Calculated properties

At the r2SCAN level, LaSnOS$_2$ (P4/nmm, no. 129) shows a 450 nm reflectance of 21 %, a 550 nm reflectance of 23 %, a 633 nm reflectance of 25 % and a 650 nm reflectance of 25 %.

According to r2SCAN, Ni$_5$PdZn$_6$ (Cmmm, no. 65) has an E$_{form}$ of -0.29 eV atom⁻¹.